Computed values

| Crystal | Space group | Theory | Theoretical E_gap [eV] |
|---|---|---|---|
| Sn9Cd11Li18SbHS39 | P1 | r²SCAN | 2.21 |